Within r2SCAN, a Si dangling bond (backed by three Si, a centre of the Pb family) with added Cl near the interface of SiO2 on Si0.75Ge0.25(110) strained to Si (0.8 Å into the Si0.75Ge0.25 from interface 2) (remark: one site in one model; shallow levels aren't counted; a lower structure may be missing) is found to have a stable charge across the gap of Si0.75Ge0.25 of 0.00 e.